- (001)-oriented SrZnCl4 surface [I41/a, #88], 10.7 Å film: r2SCAN valence band maximum below the vacuum level 7.9 eV
- MoRh3Al2 [P4/mmm, #123], Ni-for-Rh substitution (13-fold site), 1 in 12: PBEsol ΔE_sub 0.8 eV
- Ba2CaTaO6 [C2/m, #12]: PBEsol cell volume per atom 15 Å³ per atom
- Si2C [Cm, #8], N-for-C substitution (site 3 of 4), 25% N: GFN1-xTB (tight binding) density of states N(E) averaged over approximately E_F ± 0.4 eV 0.207 states/eV per atom
- rock-salt ScS [Fm-3m], B substituting for S, 3.7% B: HSE06 density of states N(E) averaged over approximately E_F ± 0.4 eV 0.387 states/eV per atom
- HfSnPt2S8 [Cm, #8]: DD-r2SCANH calculated largest gap near E_F 1.591 eV, calculated energy of the lowest unoccupied state relative to the highest occupied state 1.591 eV
- YInZnS3 [Cmcm, #63], Cd-for-Zn substitution, 1 in 6: vdW-DF3-opt2 (remark: doubtful: it includes the strain energy of another functional's geometry) ΔE_sub 0.6 eV
- LaPdSi [I41md, #109]: r2SCAN density of states N(E) averaged over approximately E_F ± 0.2 eV 0.558 states/eV per atom
- CuAu-ordered CuInS2 [P-4m2, #115]: vdW-DF3-opt1 calculated energy of the lowest unoccupied state relative to the highest occupied state 0.000 eV
- (010)-oriented Sc6As2S surface [C2/m, #12], 3.7 Å film: HSE06 calculated VBM–CBM gap 0.0 eV
- Tl2Pb2Se3 [P-1, #2], Bi-for-Pb substitution, 1 in 8: LDA (remark: doubtful: it includes the strain energy of another functional's geometry) ΔE_sub 0.7 eV
- Pd5Zn [C2/m, #12]: r2SCAN+SOC cell volume per atom 15 Å³ per atom